Computed values

crystal & space group & method & energy relative to the ordered P-4m2 structure [meV per atom] \\
\hline
Hg$_{4}$SSe$_{2}$Te & Pmm2, orthorhombic & GGA-PBEsol & 1.663 \\